compound, case, method, remark, transition level above valence band of amorphous Y2O3 (+2/+1) [eV]
V_O near the a-Y2O3/a-SiO2 interface, "within a-Y2O3, 4.3 Å beyond interface 1, first shell of 3 Y", HISS, one site in one model; a lower structure may be missing; the same calculation in HSE06 missed its lab check, 4.26